Simulation summary

At the WC level, the (100) CaRu2As2 surface (I4/mmm) (t_film = 8.3 Å) shows an electron work function of 4.19 eV.

At the PBEsol level, a slab model of the (110) surface of Y3ZnGa2 (thickness ~10 Å, Al replacing the outermost Ga atoms) shows an electron work function of 3.61 eV.

At the r²SCAN+SOC level, the (010) La2AlSi surface (P21/m) (t_film = 12.2 Å) shows an electron work function of 2.92 eV.

According to r²SCAN+SOC, the (010) VPd6Cu5 surface (Cmmm) (t_film = 5.8 Å) has an electron work function of 4.63 eV.

According to r²SCAN+D4, neutral antisite Si on the Bi sublattice in a sheet of SiBiTe3 (supercell of 30 atoms) has an electron work function of 4.95 eV.

According to r²SCAN, the (001) face of FeSb2 (iron diantimonide) (Pnnm) (t_film = 4.7 Å) has an electron work function of 4.12 eV.

According to HISS, a free-standing 2D crystal of NbMoS2Se2 (C2/m) (2-layer) has an electron work function of 6.18 eV.

According to HSE06, a (11-20) film of TiZnGa (about 8 Å thick) has an electron work function of 4.65 eV.

At the PBEsol level, the (10-11) IrRh4 surface (R-3m) (t_film = 4.6 Å) shows an electron work function of 5.23 eV.

According to r²SCAN, the (11-20) CaAu2AgAl2 surface (P-3m1) (t_film = 11.1 Å) has an electron work function of 4.24 eV.

According to vdW-DF2, the (100) BaRuP surface (P4/nmm) (t_film = 8.1 Å) has an electron work function of 3.42 eV.

At the BEEF-vdW level, a slab model of the (0001) surface of TiCo3 (slab thickness of about 8 Å) (remark: doubtful) shows an electron work function of 4.96 eV.